Formula  Space group  System  Functional  Remark  Formation energy [eV]
Ga2NP  P3m1  neutral Ga antisite on the P site (Ga_P) (site 3 of 3), 36-atom supercell, elemental reference states  RPBE  doubtful: it includes the strain energy of another functional's geometry  2.39